{"formula": "w-AlN:Y with Y at 8.33% of cation sites", "case": "(0001)-oriented film at 0% biaxial strain, single Al44Y4N48 special quasirandom structure, monodomain", "xc": "PBEsol", "remark": "not checked against measurements", "piezoelectric coefficient e33 [C/m²]": 1.80, "piezoelectric coefficient e31 [C/m²]": -0.70, "piezoelectric coefficient e15 [C/m²]": -0.36, "piezoelectric stress constant e31,f of a clamped thin film [C/m²]": -1.39}
{"formula": "alpha-Ga2O3", "sg": "R-3c", "case": "La on Ga's site", "xc": "r2SCAN", "minimum La–O interatomic distance in charge state +1 [angstrom]": 2.18, "lanthanum displacement from the lattice site in the +1 charge state [angstrom]": 0.52, "minimum La–O interatomic distance in charge state 0 [angstrom]": 2.18, "lanthanum displacement from the lattice site in the 0 charge state [angstrom]": 0.51}
{"formula": "adsorbed CH2CF2 on Ir(111)", "xc": "RPBE//rev-vdW-DF2", "remark": "the same calculation in rev-vdW-DF2 missed its lab check on binding energies", "harmonic Gibbs free energy of adsorption at 10 Pa and 200 °C [eV]": 0.74, "harmonic Gibbs free energy of adsorption at 10 Pa and 300 °C [eV]": 1.01, "harmonic Gibbs free energy of adsorption at 10 Pa and 400 °C [eV]": 1.27}
{"formula": "C in an interstitial site at the Al3Sc(111)–Ru(0001) coincidence boundary", "case": "A = 0.87 nm² per solute, coincidence lattice of 3:13 surface meshes, azimuthal rotation 16.1°, Ru strained by 2.7% and 2.7%", "xc": "PBEsol", "remark": "the same calculation in r2SCAN missed its lab check; an idealized interface, with no sites tried inside the Ru; the conductor would break within itself first", "change in ideal work of separation per segregant atom, Rice-Wang thermodynamic model, segregant on the Al3Sc fracture surface (negative if embrittling) [eV]": -0.17}